Formula	Symmetry	Case	Method	Remark	Result
LuGaAl2O6	R3	under biaxial strain of +2.4% in the (10-10) plane	HSE06@PBE	-	theoretical minimum direct band gap 5.223 eV
K5AuPSb	P63mc	-	DFT (PBE)	-	effective mass of electrons 0.26 m0
MgIn2O4	I4/mmm	-	DFT (PBEsol)	-	volume per atom 12 Å³ per atom
Al3PAsSb	Cm	under biaxial strain of +4.5% in the (001) plane	DFT (PBEsol)	doubtful	static dielectric constant 13